When Sc2Cu6Zn [P-3m1] is calculated with DFT-r2SCAN, the L* is 81, the CIELAB a* (+ red, − green) is 4, the b* (CIELAB color) is 11 and the CIELAB chroma is 11.